Calculations on Fr₂KAmF₆ [#225] with r2SCAN shifted to the HSE06 gap yield a refractive index at long wavelengths of 1.50, an electronic permittivity of 2.24, a refractive index at 589 nm of 1.51, a Abbe number of 90, an onset of direct absorption at 1 per μm of 7.42 eV and a computed onset above band gap of 3.73 eV.
Calculations on RbTlMgF₄ [#107] with r2SCAN yield an electron effective mass of 0.65 electron masses.
Calculations on GdAlO3 [Pm-3m] with r2SCAN yield an electrons per atom (filled shells, Gd 5d) of 1.1, a band centre from the valence band top (filled shells, Gd 5d) of -3.12 eV, an electrons per atom (filled shells, Gd 4f) of 7.1, a band centre from the valence band top (filled shells, Gd 4f) of -3.68 eV, an electrons per atom (filled shells, Al 3p) of 0.6 and a band centre from the valence band top (filled shells, Al 3p) of -4.54 eV.
Calculations on LuSi [Cmcm] with r2SCAN yield an elastic constant (C44) of 51.5 GPa, an elastic constant (C55) of 117 GPa and an elastic constant (C66) of 65.9 GPa.